When triclinic Nb<sub>2</sub>Be<sub>2</sub>O<sub>7</sub> (P-1, no. 2) is calculated with HSE06 hybrid DFT, the computed band-gap energy is 4.57 eV.